{"compound": "intermetallic CaYZn", "space_group": "I4mm", "method": "r²SCAN", "Bader volume averaged over Ca sites [Å³]": 17.6, "Bader volume averaged over Y sites [Å³]": 31.2, "Bader volume averaged over Zn sites [Å³]": 35.9}
{"compound": "hafnium cobalt phosphide Hf₂CoP", "space_group": "P2₁/m", "method": "r²SCAN", "Bader volume averaged over Hf sites [Å³]": 14.0, "Bader volume averaged over Co sites [Å³]": 16.9, "Bader volume averaged over P sites [Å³]": 19.3}
{"compound": "intermetallic LaInAl", "space_group": "P-6m2", "method": "r²SCAN", "Bader volume averaged over La sites [Å³]": 25.7, "Bader volume averaged over In sites [Å³]": 36.3, "Bader volume averaged over Al sites [Å³]": 20.6}
{"compound": "Fe3RhPt4", "space_group": "Pmma", "method": "r²SCAN", "Bader volume averaged over Fe sites [Å³]": 10.0, "Bader volume averaged over Rh sites [Å³]": 14.0, "Bader volume averaged over Pt sites [Å³]": 17.2}
{"compound": "palladium tin phosphide Pd₇SnP₂", "space_group": "I4/mmm", "method": "r²SCAN", "Bader volume averaged over Pd sites [Å³]": 16.2, "Bader volume averaged over Sn sites [Å³]": 16.1, "Bader volume averaged over P sites [Å³]": 12.9}
{"compound": "Ti4V2Zn3C3", "space_group": "C2/c", "method": "r²SCAN", "Bader volume averaged over Ti sites [Å³]": 9.9, "Bader volume averaged over V sites [Å³]": 10.0, "Bader volume averaged over Zn sites [Å³]": 19.8, "Bader volume averaged over C sites [Å³]": 12.1}
{"compound": "barium palladium germanide Ba₃Pd₄Ge₄", "space_group": "Immm", "method": "r²SCAN", "Bader volume averaged over Ba sites [Å³]": 26.1, "Bader volume averaged over Pd sites [Å³]": 23.7, "Bader volume averaged over Ge sites [Å³]": 22.5}
{"compound": "CsKS₂SeTi", "space_group": "C2/m", "method": "r2SCAN+rVV10", "Bader volume averaged over Cs sites [Å³]": 39.3, "Bader volume averaged over K sites [Å³]": 22.5, "Bader volume averaged over Ti sites [Å³]": 10.5, "Bader volume averaged over Se sites [Å³]": 44.5, "Bader volume averaged over S sites [Å³]": 38.5}
{"compound": "chromium titanium molybdenum oxide CrTiMoO₆", "space_group": "P4₂nm", "method": "r2SCAN+U", "Bader volume averaged over Cr sites [Å³]": 7.6, "Bader volume averaged over Ti sites [Å³]": 6.8, "Bader volume averaged over Mo sites [Å³]": 9.4, "Bader volume averaged over O sites [Å³]": 11.8}
{"compound": "barium rhodium palladium arsenide BaRhPdAs₂", "space_group": "I-4m2", "method": "r²SCAN", "Bader volume averaged over Ba sites [Å³]": 26.9, "Bader volume averaged over Rh sites [Å³]": 19.4, "Bader volume averaged over Pd sites [Å³]": 18.9, "Bader volume averaged over As sites [Å³]": 23.0}
{"compound": "HfNbSi", "space_group": "P4/nmm", "method": "r²SCAN", "Bader volume averaged over Hf sites [Å³]": 15.6, "Bader volume averaged over Nb sites [Å³]": 15.7, "Bader volume averaged over Si sites [Å³]": 21.8}
{"compound": "intermetallic Sr₂Mg₅Ga₃", "space_group": "Cmc2₁", "method": "r²SCAN", "Bader volume averaged over Sr sites [Å³]": 20.9, "Bader volume averaged over Mg sites [Å³]": 11.8, "Bader volume averaged over Ga sites [Å³]": 48.1}
{"compound": "intermetallic BaMg₂Pt₃", "space_group": "P6/mmm", "method": "r²SCAN", "Bader volume averaged over Ba sites [Å³]": 25.1, "Bader volume averaged over Mg sites [Å³]": 5.8, "Bader volume averaged over Pt sites [Å³]": 28.1}
{"compound": "intermetallic V₅Ru₄Rh", "space_group": "P4/mmm", "method": "r²SCAN", "Bader volume averaged over V sites [Å³]": 9.4, "Bader volume averaged over Ru sites [Å³]": 17.7, "Bader volume averaged over Rh sites [Å³]": 17.9}
{"compound": "lanthanum manganese platinum germanide La₂MnPt₃Ge₄", "space_group": "P-4m2", "method": "r²SCAN", "Bader volume averaged over La sites [Å³]": 21.3, "Bader volume averaged over Mn sites [Å³]": 14.0, "Bader volume averaged over Pt sites [Å³]": 23.6, "Bader volume averaged over Ge sites [Å³]": 17.1}
{"compound": "barium lead cerium oxide Ba₂PbCeO₆", "space_group": "P2₁/c", "method": "r²SCAN", "Bader volume averaged over Ba sites [Å³]": 23.9, "Bader volume averaged over Pb sites [Å³]": 13.6, "Bader volume averaged over Ce sites [Å³]": 15.1, "Bader volume averaged over O sites [Å³]": 14.7}
{"compound": "F₆Hg₃MoSe₂", "space_group": "P-1", "method": "r2SCAN+U", "Bader volume averaged over Hg sites [Å³]": 24.6, "Bader volume averaged over Mo sites [Å³]": 10.5, "Bader volume averaged over Se sites [Å³]": 26.9, "Bader volume averaged over F sites [Å³]": 14.8}
{"compound": "NiAuSn2", "space_group": "P-3m1", "method": "r²SCAN", "Bader volume averaged over Ni sites [Å³]": 13.7, "Bader volume averaged over Au sites [Å³]": 23.6, "Bader volume averaged over Sn sites [Å³]": 20.4}
{"compound": "intermetallic LaTiBi₃", "space_group": "Pbcm", "method": "r2SCAN+rVV10", "Bader volume averaged over La sites [Å³]": 24.4, "Bader volume averaged over Ti sites [Å³]": 12.6, "Bader volume averaged over Bi sites [Å³]": 35.6}
{"compound": "AgCl₆Cs₂H", "space_group": "P4₂/mnm", "method": "r2SCAN+rVV10", "Bader volume averaged over Cs sites [Å³]": 37.8, "Bader volume averaged over Ag sites [Å³]": 17.6, "Bader volume averaged over H sites [Å³]": 2.5, "Bader volume averaged over Cl sites [Å³]": 30.2}
{"compound": "intermetallic Cu₁₃Al₃", "space_group": "Amm2", "method": "r²SCAN", "Bader volume averaged over Cu sites [Å³]": 13.0, "Bader volume averaged over Al sites [Å³]": 7.4}
{"compound": "La2Mo2C3", "space_group": "C2/m", "method": "r²SCAN", "Bader volume averaged over La sites [Å³]": 21.1, "Bader volume averaged over Mo sites [Å³]": 16.4, "Bader volume averaged over C sites [Å³]": 13.6}
{"compound": "LaAg2Al10", "space_group": "Fmmm", "method": "r²SCAN", "Bader volume averaged over La sites [Å³]": 22.9, "Bader volume averaged over Ag sites [Å³]": 22.1, "Bader volume averaged over Al sites [Å³]": 16.6}
{"compound": "potassium lithium protactinium selenide KLiPaSe₃", "space_group": "P2₁/m", "method": "r2SCAN+rVV10", "Bader volume averaged over K sites [Å³]": 22.1, "Bader volume averaged over Li sites [Å³]": 3.6, "Bader volume averaged over Pa sites [Å³]": 21.6, "Bader volume averaged over Se sites [Å³]": 40.1}
{"compound": "YScZn6", "space_group": "P4/mmm", "method": "r²SCAN", "Bader volume averaged over Y sites [Å³]": 15.1, "Bader volume averaged over Sc sites [Å³]": 11.4, "Bader volume averaged over Zn sites [Å³]": 17.8}
{"compound": "intermetallic Li₃ZnGa", "space_group": "P2₁/m", "method": "r²SCAN", "Bader volume averaged over Li sites [Å³]": 3.8, "Bader volume averaged over Zn sites [Å³]": 30.6, "Bader volume averaged over Ga sites [Å³]": 32.5}
{"compound": "C₂H₅BrN₆PbS", "space_group": "P2₁/c", "method": "r2SCAN+rVV10", "Bader volume averaged over Pb sites [Å³]": 24.5, "Bader volume averaged over C sites [Å³]": 5.9, "Bader volume averaged over N sites [Å³]": 12.9, "Bader volume averaged over H sites [Å³]": 3.6, "Bader volume averaged over S sites [Å³]": 29.1, "Bader volume averaged over Br sites [Å³]": 40.5}
{"compound": "intermetallic BaCu₂Zn₃", "space_group": "Cmcm", "method": "r²SCAN", "Bader volume averaged over Ba sites [Å³]": 26.5, "Bader volume averaged over Cu sites [Å³]": 16.0, "Bader volume averaged over Zn sites [Å³]": 17.5}
{"compound": "Cu2NiAlS4", "space_group": "C2", "method": "r²SCAN", "Bader volume averaged over Cu sites [Å³]": 13.1, "Bader volume averaged over Ni sites [Å³]": 12.5, "Bader volume averaged over Al sites [Å³]": 5.3, "Bader volume averaged over S sites [Å³]": 24.6}
{"compound": "thallic fluoride", "space_group": "Pnma", "method": "r²SCAN", "Bader volume averaged over Tl sites [Å³]": 13.4, "Bader volume averaged over F sites [Å³]": 12.2}
{"compound": "intermetallic Pt₂MnAl", "space_group": "P4/mmm", "method": "r²SCAN", "Bader volume averaged over Pt sites [Å³]": 21.3, "Bader volume averaged over Mn sites [Å³]": 10.8, "Bader volume averaged over Al sites [Å³]": 4.6}
{"compound": "LaCu9Si4", "space_group": "I4/mcm", "method": "r²SCAN", "Bader volume averaged over La sites [Å³]": 20.8, "Bader volume averaged over Cu sites [Å³]": 12.1, "Bader volume averaged over Si sites [Å³]": 14.5}